Calculated properties

At the GGA-PBEsol level, neutral antisite cesium on the rubidium sublattice (CsRb) in AgRbCs2F6 in Fm-3m, No. 225 (40-atom simulation cell) (remark: doubtful: the average over energy may be far from the value at the Fermi level itself, and can even change the other way) shows a density of states N(E) averaged over approximately EF ± 0.4 eV of 0.530 states/eV per atom. According to GGA-PBE, NbTi2CN2 in P3m1, No. 156 has a density of states N(E) averaged over approximately EF ± 0.4 eV of 0.398 states/eV per atom. According to GGA-PBE, AlZr3N in Cmcm, No. 63 has a density of states N(E) averaged over approximately EF ± 0.4 eV of 0.601 states/eV per atom. According to GGA-PBE, NiMo2TiGe8 in Pm, No. 6 has a density of states N(E) averaged over approximately EF ± 0.4 eV of 0.365 states/eV per atom. According to GGA-PBEsol, Si substituting for Ge (site 1 of 2) in Ni3Zn3Ge2 in Pmm2 (25% Si) has a density of states N(E) averaged over approximately EF ± 0.4 eV of 0.407 states/eV per atom. According to DFT-LDA, zinc incorporated on the manganese sublattice (ZnMn) in C1b SnMnAu (with 25% zinc) has a density of states N(E) averaged over approximately EF ± 0.4 eV of 0.355 states/eV per atom, a DOS spin polarization near EF of 7.41 %, a total spin magnetic moment of the cell of 11.69 μ_B and a maximum local spin moment of 3.804 μ_B. According to GGA-PBE, tin incorporated on the aluminum sublattice (SnAl) in silver aluminum ditelluride in R3m, No. 160 (site fraction 1/7) has a density of states N(E) averaged over approximately EF ± 0.4 eV of 0.174 states/eV per atom. According to r2SCAN meta-GGA, Mo2ZrWSe8 in Pmm2, No. 25 has a density of states N(E) averaged over approximately EF ± 0.4 eV of 0.293 states/eV per atom. At the GGA-PBE level, lead incorporated on the tin sublattice (PbSn) in zeta′-SnAu5 (site fraction 1/4) (remark: doubtful) shows a density of states N(E) averaged over approximately EF ± 0.4 eV of 0.249 states/eV per atom. According to GGA-PBE, Ta3Al5 in P4/mmm has a density of states N(E) averaged over approximately EF ± 0.4 eV of 0.436 states/eV per atom. At the GGA-PBEsol level, fluorine incorporated on the oxygen sublattice (FO) (6-fold site) in RuTiSr2O6 in I4/m, No. 87 (with 8.33% fluorine) shows a density of states N(E) averaged over approximately EF ± 0.4 eV of 0.310 states/eV per atom, a DOS spin polarization near EF of -47.95 %, a total spin magnetic moment of the cell of 2.947 μ_B and a maximum local spin moment of 1.191 μ_B. According to GGA-PBE, Eu4Se3S in Pm-3m, No. 221 (remark: doubtful) has a density of states N(E) averaged over approximately EF ± 0.4 eV of 0.229 states/eV per atom and a DOS spin polarization near EF of 82.16 %.